Computed values

With B2GP-PLYP-D3(BJ)//ωB97X-D3(BJ), we obtain for the gas-phase electron-impact dissociative ionization e + AsOF$_{3}$ → AsF$_{3}$⁺ + O + 2e (remark: not checked against measurements) a thermodynamic energy threshold E$_{thr}$ at 0 K of 15.04 eV.

With DFT (PBEsol), we obtain for Sn$_{i}$ diffusion in monoclinic HfO$_{2}$ (path: the lowest for long-range travel within one plane, charge +4) (remark: a rival form or path lies close; not checked against measurements) a minimum eigenvalue of ΔP$_{ij}$ = P$_{ij}$(saddle) − ⟨P$_{ij}$(ground state)⟩, averaged over orientations, P being the elastic dipole tensor (positive for expansion) of 2.9 eV, a middle principal value of the elastic dipole difference between the transition state and the orientational average of the ground state, positive for expansion of 9.1 eV and a largest principal value of the saddle-point elastic dipole tensor relative to the orientationally averaged ground-state dipole tensor (positive for lattice expansion) of 18.3 eV.

Calculations on the aqueous equilibrium [Cd(H2O)7]²⁺ + C2H4O7P2⁴⁻ ⇌ [Cd(C2H4O7P2)(H2O)4]²⁻ + 3 H2O (ligand, in any protonation state: 1-hydroxyethane-1,1-diphosphonate) with PBE0-D3(BJ)/SMD//B3LYP-D4 with no outer waters (remark: the same calculation in ωB97M-V/SMD missed its lab check; the method's mean absolute error on like measurements is 8.8 log units) yield a log K for binding at 25 °C of 29.2.

Calculations on an isolated pair of neutral B and O atoms (lowest electronic state found, head-on collision, by centre-of-mass energy) with scalar-relativistic LDA (remark: not checked against measurements) yield a minimum approach distance at an energy of 1000 eV of 0.1991 angstrom and a minimum approach distance at an energy of 3000 eV of 0.1052 angstrom.

With r²SCAN-D4/SMD//B3LYP-D4, we obtain for the aqueous cleavage of the Si-O bond of Si(OH)3-OAl(OH)3⁻ (a cluster model of a silicate of Al) by water (helped by H3PO4) (explicit solvation by 3 further H2O, 1 mol dm⁻³ etchant, by an associative mechanism) (remark: this method missed its lab check; the metal has fewer neighbors than in many solids, so may react far more easily than its film; the metal may hold too few waters; forms with a further bridge, which can be much lower, were left out) a free energy of activation ΔG$_{act}$ (25 °C, max. rise from reactants or any prior minimum) of 78.8 kJ/mol and a log10(k$_{Eyring}$/s⁻¹) per bond at 25 °C with 1 mol/L etchant of -1.0.

With transition-state theory on rev-vdW-DF2//r²SCAN+rVV10, we obtain for bis(ethylcyclopentadienyl)ruthenium adsorbed on a full inhibitor layer of 1,3-dimethylimidazol-2-ylidene (bound by IMe → C5H7N2* + ½ H2; 3.4 per nm²) on bare TiN(100) (1.78 nm² cell, gas at 10 Pa) (remark: not checked against measurements; its electronic state is in doubt; with estimated vibrations) a base-10 logarithm of the equilibrium fractional coverage of the intact adsorbate at 250 °C, without reactions of -8.7.

Calculations on the [1$\bar{1}$0] step on the (110) surface of cubic NiAl (Pm$\bar{3}$m) (unreconstructed monolayer-high step on vicinal (3 3 $\bar{1}$) with 8.6 Å wide terraces, second most favorable edge termination in PBEsol at the midpoint of the chemical potential range, 7-fold Ni as its least coordinated atom, Al-deficient by 0.5 atoms per step repeat compared with bulk plus terraces) with r²SCAN+rVV10 on rescaled PBEsol geometries (remark: this method missed its lab check) yield a step energy per repeat unit at the midpoint of the pure-element chemical potential limits of 977 meV, a step energy per unit length at chemical potentials midway between the pure-element limits of 241.7 meV/Å, a nickel-rich step-edge formation energy per repeat (μ_Ni at its pure-element value) of 632 meV and an aluminum-rich step-edge formation energy per repeat (μ_Al at its pure-element value) of 1321 meV.

Calculations on an As-on-Si substitution in α-quartz SiO$_{2}$ (P3$_{2}$21) (charge +1, atom: O with 1 As at 1.68 Å and 1 Si at 1.68 Å, 1.7 Å from the defect) with r2SCAN meta-GGA yield a net Bader charge on O in the ground state of -1.32 e and a change in O Bader charge relative to the perfect crystal of 0.30 e.

Calculations on the gas-phase ion-pair formation e⁻ + BMe2(NH2) → BMe(NH2)⁺ + CH3⁻ + e⁻ with CCSD(T)//ωB97X-D3(BJ) (remark: not checked against measurements) yield a thermodynamic energy threshold E$_{thr}$ at 0 K of 10.49 eV.

With HISS, we obtain for amorphous indium gallium oxide (1:5 In:Ga) with one O replaced by N (site: O, original coordination: 3 Ga (1.83, 1.95, 1.95 Å), Fermi level: CBM, reference states: ½N$_{2}$ and ½O$_{2}$) (remark: a learned potential made the glass; not checked against measurements, and a related check on crystals missed; a single hole may be bound too weakly; one site in one model) a defect formation energy, q = 0 of 4.61 eV.

With ωB97M-V/C-PCM//B3LYP-D4, we obtain for the aqueous cleavage of the Si-H bond of Si(OH)3-H by water (3 further explicit waters, in pure water, associative path) (remark: this method missed its lab check) a free energy of the pre-reaction complex with respect to the isolated reactants at 25 °C of 9.2 kJ/mol, a ΔG‡(TS1) relative to separated reactants (Si–O formation + 2 H transfers, 25 °C) of 96.5 kJ/mol, a ΔG$_{IM}$ relative to the sum of the isolated reactants (adduct intermediate, T = 25 °C) of 92.5 kJ/mol, a ΔG$_{TS2}$ (Si-H breaking + H transfer, T = 25 °C, relative to the free reactants) of 109.5 kJ/mol and a ΔG(separated reactants → product complex) at 25 °C of -74.6 kJ/mol.

With r²SCAN+rVV10//PBE0-D3(BJ), we obtain for the gas-phase reaction AlH(CH3)2 → AlH(CH3) + CH3 (remark: not checked against measurements) a reaction enthalpy at 298 K of 320.1 kJ/mol.

With r²SCAN+rVV10, we obtain for perovskite SrTiO3 with 6 Hf for Ti in 8 formula units (one quasi-random cell, stress-free, space group P21, pseudocubic axes a ≤ b ≤ c) (remark: this method missed its lab check; the cell is polar, so this may be a frozen ferroelectric's response; omits the quantum motion that keeps real SrTiO3 non-polar) a polar soft-mode frequency ω$_{SM}$ along a of 179 cm⁻¹, a frequency of the soft mode polarized along b of 191 cm⁻¹, an ω$_{soft}$ (E ∥ c) of 133 cm⁻¹, a soft-mode share of the a-axis lattice permittivity of 0.11, a relative contribution of the soft mode to the lattice dielectric constant along b of 0.11 and a soft-mode fraction of the ionic dielectric tensor component ε$_{ion}$,cc of 0.16.

Calculations on wurtzite Al$_{0.67}$Sc$_{0.33}$N doped with Zn on 12.5% of cation sites and charge-compensated by vacancies on 4.17% of the N sites (zero external stress, random alloy modelled by one Al$_{26}$Sc$_{16}$Zn$_{6}$N$_{46}$ SQS) with DFT (PBEsol) (remark: the same calculation in r2SCAN+rVV10 missed its lab check) yield a piezoelectric coupling coefficient k$_{t}$^2 of 23.4 %.

Calculations on gaseous Ru(CO)5 (name: pentacarbonylruthenium) with binary-encounter-Bethe (BEB) theory on Hartree-Fock orbitals with an ωB97M-V threshold (remark: not checked against measurements; Hartree-Fock's electronic state may differ from DFT's) yield a Maxwellian EII rate coefficient at kT_e = 2 eV of 5.3e-16 m³/s, a Maxwellian EII rate coefficient at kT_e = 3 eV of 3.3e-15 m³/s, a Maxwellian EII rate coefficient at kT_e = 5 eV of 1.9e-14 m³/s and a Maxwellian EII rate coefficient at kT_e = 10 eV of 9.8e-14 m³/s.

With r²SCAN+rVV10, we obtain for the reaction N-H* + Hf(NMe2)4 → N-Hf(NMe2)3* + HNMe2 (first ligand exchange) on AlN(10$\bar{1}$0) with NH$_{2}$ on every surface Al and H on every surface N, one per atom (0.93 nm² surface cell) an interatomic distance of the newly created Hf-N bond in the reaction product of 2.08 angstrom.

Calculations on freestanding monolayer h-BN with Ge substituted at the N site with HSE06 hybrid DFT (remark: the conduction band edge is a weakly bound state; such values missed their lab check) yield a (+1/0) donor level below the conduction band of 4.89 eV and a (0/-1) acceptor level below the conduction band of 2.43 eV.

With ωB97M-V//PBE0-D3(BJ) in PySCF, we obtain for the gas-phase reaction Al(EtCp)(CH3)2 → Al(CH3)2 + EtCp (remark: not checked against measurements) a reaction enthalpy at 298 K of 340.0 kJ/mol.

With optB88-vdW//rev-vdW-DF2, we obtain for the decomposition SiCl$_{3}$F* → SiCl$_{2}$F* + Cl* over Si-terminated PtSi(011), indexed with b < a < c (remark: not checked against measurements) a reaction energy at infinite separation of the adsorbed species of -1.34 eV.

Calculations on the reaction [C2H3O2]* + Ru(tmm)(CO)3 → [C2H3O2]Ru(tmm)(CO)2* + CO (Ru(tmm)(CO)3 = tricarbonyl(trimethylenemethane)ruthenium) at a full inhibitor layer of acetic acid (bound by AcOH + OH* → C2H3O2* + H2O; 5.4 per nm²), less one molecule per cell, on amorphous Al$_{2}$O$_{3}$ with 7.2 OH/nm² (1.11 nm² periodic slab, gas held at 10 Pa) with transition-state theory on optB88-vdW//r²SCAN+rVV10 (remark: not checked against measurements; one patch of a glass that a learned potential made; the reference layer relaxed to a lower form; the slab has a lower form; with estimated vibrations) yield an Arrhenius activation energy for desorption of the gaseous product at 250 °C of 0.32 eV and a log10[k$_{des}$(product) (s⁻¹)] at 250 °C of 12.0.

With ωB97M-V//ωB97X-D3(BJ), we obtain for gaseous NbMe4 (name: tetramethylniobium) (remark: not checked against measurements) a first vertical ionization energy of 6.51 eV, an adiabatic ionisation energy of 6.22 eV, an EA_vert of 0.35 eV, an EA (adiabatic) of 0.74 eV and a first VDE of the corresponding monoanion of 1.01 eV.

Calculations on the reaction Mg-O + H2O → Mg-OH + H-O of one molecule with one Mg-O bond in CaMgSi$_{2}$O$_{6}$ in non-crystalline form (at one 2.1 Å bond picked for a low transition state, with the attacked Mg bonded to 4 O, and the leaving O to 1 Si, 1 Mg and 2 Ca at angles of 92°, 97° and 110° to the bond, before the molecule comes) with r²SCAN+rVV10 (remark: a learned potential made the glass) yield a QTAIM charge of the attacked Mg center of 1.69 e and a Bader charge on the leaving O atom of -1.61 e.

Calculations on the gas-phase dissociation SnH2(SiH3)⁺ → SnH2 + SiH3⁺ with ωB97M-V//ωB97X-D3(BJ) (remark: not checked against measurements) yield a dissociation energy D_0 of 2.59 eV.

Calculations on the Ga interstitial in monoclinic ordered Hf$_{0.5}$Zr$_{0.5}$O$_{2}$ (Pc) (ordered alloy, lowest-energy configuration along the migration path) with r2SCAN meta-GGA (remark: a rival form or path lies close; not checked against measurements) yield a lowest principal value of the elastic dipole tensor for q = +1, E$_{F}$ = E$_{VBM}$ (positive = expansive) of 15.4 eV, a middle of the three eigenvalues of the elastic dipole P, charge state q = +1, Fermi level pinned at the VBM, P > 0 for expansion of 17.4 eV and a largest eigenvalue of the defect force-dipole tensor at charge +1, with the Fermi level at the valence band edge (positive when the defect expands the lattice) of 20.5 eV.